First-principles data

According to vdW-DF-C09, La2Rh [R-3m] has an enthalpy of formation of -0.5 eV atom⁻¹. At the r2SCAN+SOC level, BaZn2InSn [I-4m2] shows an enthalpy of formation of -0.4 eV atom⁻¹. At the HSE06 hybrid DFT level, Cd3SnSe4 [I-42m] (remark: doubtful: it includes the strain energy of another functional's geometry) shows an enthalpy of formation of -0.6 eV atom⁻¹. According to DFT (PBEsol), Mn2RuAl3 [P4/mmm] has an enthalpy of formation of -0.4 eV atom⁻¹. At the DFT (PBEsol) level, In2GaAl2As5 [I-4m2] shows an enthalpy of formation of -0.3 eV atom⁻¹. At the HSE06 hybrid DFT level, Y6C2NO3 [C2/m] shows an enthalpy of formation of -2.1 eV atom⁻¹. At the DFT (PBEsol) level, TiVC2 [R3m] shows an enthalpy of formation of -0.5 eV atom⁻¹. According to r2SCAN+SOC, V4C2AsSe [P-6m2] has an enthalpy of formation of -0.7 eV atom⁻¹. According to r2SCAN meta-GGA, Mg2CdBN3 [P63/mmc] has an enthalpy of formation of -0.7 eV atom⁻¹. At the r2SCAN meta-GGA level, Ti3NbRu [R3m] shows an enthalpy of formation of -0.3 eV atom⁻¹. According to r2SCAN+rVV10, OsNi5 [Cmmm] has an enthalpy of formation of 0.1 eV atom⁻¹. According to DFT (PBEsol), RbMgAuSe2 [P2/c] (remark: doubtful: it relaxed to a cell whose proportions differ from the given one's by over 8%) has an enthalpy of formation of -0.9 eV atom⁻¹. According to DFT-LDA, HfZr2Au [P4/mmm] has an enthalpy of formation of -0.3 eV atom⁻¹. According to DFT-LDA, LaHgPO [P4/nmm] (remark: doubtful: it includes the strain energy of another functional's geometry) has an enthalpy of formation of -1.8 eV atom⁻¹. According to r2SCAN meta-GGA, SrCu2Al [R-3m] has an enthalpy of formation of -0.3 eV atom⁻¹. According to OFR2, TeSe2 [P41212] has an enthalpy of formation of 0.1 eV atom⁻¹. According to DFT (PBEsol), InGaSb2 [Cm] has an enthalpy of formation of -0.1 eV atom⁻¹. According to PBEsol+D3(BJ), AgNCO [Cmcm] (remark: doubtful: it includes the strain energy of another functional's geometry) has an enthalpy of formation of 0.4 eV atom⁻¹. According to r2SCAN meta-GGA, Ti4GaSn [P-6m2] has an enthalpy of formation of -0.4 eV atom⁻¹. At the DFT-LDA level, Mg4S2SeTe [Cm] (remark: doubtful: it includes the strain energy of another functional's geometry) shows an enthalpy of formation of -1.2 eV atom⁻¹. According to HSE06 hybrid DFT, IrPt2Ag [Pmmm] has an enthalpy of formation of 0.2 eV atom⁻¹. According to DFT (PBEsol), Y2CuSn [P4/mmm] has an enthalpy of formation of -0.5 eV atom⁻¹. According to r2SCAN+rVV10, V2Fe3Al [P4/mmm] has an enthalpy of formation of -0.1 eV atom⁻¹. At the DFT-LDA level, TlInH2S2 [P-1] (remark: doubtful: it includes the strain energy of another functional's geometry) shows an enthalpy of formation of -0.3 eV atom⁻¹.